Computed values

crystal	symmetry	system	theory	remark	result
C10H14O4Pt	P-1	+1% biaxial strain in the (001) plane, other dimensions held	rVV10	doubtful	hole effective mass (harmonic mean over directions) 2.537 mₑ
TiSSe4O12	P-1	-	r²SCAN	-	hole effective mass (harmonic mean over directions) 1.254 mₑ
Lu2S3	R-3m, No. 166	-	rev-vdW-DF2	-	hole effective mass (harmonic mean over directions) 0.734 mₑ; median energy of optical transitions 5.363 eV
RuO4	C2/c, No. 15	external pressure of 3 GPa	TASK	doubtful	hole effective mass (harmonic mean over directions) 2.485 mₑ
Pb2SnTiO6	Fm-3m	-	r²SCAN+rVV10	-	hole effective mass (harmonic mean over directions) 0.554 mₑ
ordered CdS0.25Se0.5Te0.25	I-42m, No. 121	-	PBEsol	-	hole effective mass (harmonic mean over directions) 0.188 mₑ
Cs2BaClI3	Immm, No. 71	-	PBEsol	doubtful	hole effective mass (harmonic mean over directions) 2.054 mₑ
Cs3NaSe4	Immm	on the lattice of Cs3NaTe4	PBEsol+D3(BJ)	-	hole effective mass (harmonic mean over directions) 1.415 mₑ
C3H5N9	P-1, No. 2	-3% (001) biaxial strain	rVV10	doubtful	hole effective mass (harmonic mean over directions) 5.296 mₑ
Mn3CdO4	R-3m, No. 166	-	HSE06	-	hole effective mass (harmonic mean over directions) 0.914 mₑ; largest local spin magnetic moment μ_spin 4.285 μ_B
ordered Al0.5Ga0.5Te	Cm, No. 8	-1.5% (001) biaxial strain	GLLB-SC	-	hole effective mass (harmonic mean over directions) 0.380 mₑ
CaClI	C2/m, No. 12	-	r²SCAN+rVV10	doubtful	hole effective mass (harmonic mean over directions) 1.071 mₑ